First-principles data

compound  symmetry  case  theory  remark  result  expt.
Zr4N3  I4/mmm  -  DFT (PBEsol)  -  elastic tensor component C<sub>33</sub> 391.0 GPa; elastic tensor component C<sub>44</sub> 120.4 GPa; Poisson's ratio ν<sub>H</sub> in the Hill approximation 0.295; longitudinal sound speed in the polycrystalline material 7.119 km s⁻¹; polycrystalline shear wave velocity 3.841 km s⁻¹; θ<sub>D</sub>^el 535.6 K  -
Zr2TiN3  P-62c  -  MACE-MPA-0 (machine-learned potential)  -  bulk modulus 227 GPa  -
Cr<sub>4</sub>CoGaS<sub>8</sub>  No. 216  -  HSE12s  doubtful  calculated largest energy gap near the Fermi level 1.160 eV  -
palmierite-type strontium orthovanadate  -  As replacing vanadium, substitution level 1/4  DSH  -  calculated largest energy gap near the Fermi level 7.358 eV; calculated HOMO-LUMO energy gap ΔE<sub>HL</sub> 7.358 eV  undoped Sr3V2O8 (rhombohedral, R-3m): optical gap = 3.85 eV (fundamental absorption boundary, optical absorption)